Computed values

When the (010) surface of PbZrO3 (Cm) (ending in Pb2O2 over O, from the bulk band edges) is calculated with DFT-HSE06, the conduction band minimum below the vacuum level is 2.10 eV.